Calculated properties

Crystal, Space group, System, Method, Remark, Result
SnRhS, P2_1/c, substitutional Cl on the S site, r2SCAN with HSE06 band edges, further charges may be stable, emission width at 300 K (electron capture at charge +1) 0.19 eV
zircon-type hafnium(IV) silicate, -, interstitial Al atom, HSE06, -, emission width at 300 K (hole capture at charge 0) 0.68 eV
chalcopyrite beryllium silicon nitride, I-42d, N antisite on the Si site, r2SCAN with HSE06 band edges, -, emission width at 300 K (hole capture at charge 0) 0.67 eV
InCaF5, C2/c, substitutional Mg on the In site, r2SCAN with HSE06 band edges, further charges may be stable, emission width at 300 K (electron capture at charge 0) 0.97 eV
ordered Ga1.5Al0.5O3, R-3, Al-site vacancy, r2SCAN with HSE06 band edges, -, emission width at 300 K (electron capture at charge -2) 0.72 eV
delafossite CuYO2, R-3m, substitutional Dy on the Y site, r2SCAN with HSE06 band edges, -, emission width at 300 K (hole capture at charge -2) 0.54 eV
dysprosium orthoniobate, I4_1/a, Dy antisite on the Nb site, r2SCAN with HSE06 band edges, -, emission width at 300 K (electron capture at charge +2) 0.99 eV
Al10ZnO16, R3m, "O-site vacancy, site 9b at 0.19 0.81 0.02", r2SCAN with HSE06 band edges, further charges may be stable, emission width at 300 K (electron capture at charge +2) 0.78 eV
CdZnTe2, P3m1, interstitial Cd, r2SCAN+rVV10 with HSE06 band edges, further charges may be stable, emission width at 300 K (electron capture at charge +2) 0.21 eV
wurtzite aluminium antimonide, P6_3mc, substitutional O on the Sb site, r2SCAN+rVV10 with HSE06 band edges, further charges may be stable, emission width at 300 K (electron capture at charge +1) 0.29 eV
ordered MgTe0.5Se0.5, Cm, "substitutional Cr on the Mg site, site 2a at 0.23 0 0.74", r2SCAN+rVV10 with HSE06 band edges, -, emission width at 300 K (hole capture at charge -1) 0.30 eV
silver hexafluorotitanate, P4_2/mnm, F self-interstitial, r2SCAN with HSE06 band edges, "further charges may be stable; Its formation energy is below zero at every Fermi level, so either the crystal takes up this defect in bulk, or a competing phase that would limit it isn't listed", emission width at 300 K (electron capture at charge 0) 0.61 eV
InLi4AsO6, C2, substitutional Si on the As site, r2SCAN with HSE06 band edges, further charges may be stable, emission width at 300 K (electron capture at charge 0) 0.79 eV
ordered In0.2Al0.8Sb, Imm2, "Sb-site vacancy, site 2b at 0 0.5 0.22", r2SCAN+rVV10 with HSE06 band edges, further charges may be stable, emission width at 300 K (electron capture at charge +1) 0.27 eV
palladium(IV) fluoride, Fdd2, Pd self-interstitial, r2SCAN with HSE06 band edges, further charges may be stable, emission width at 300 K (electron capture at charge +2) 0.25 eV
Mg3Nb2O8, Cmce, "Sm on Mg's site, site 8e at 0.25 0.13 0.25", r2SCAN with HSE06 band edges, further charges may be stable, emission width at 300 K (hole capture at charge 0) 0.68 eV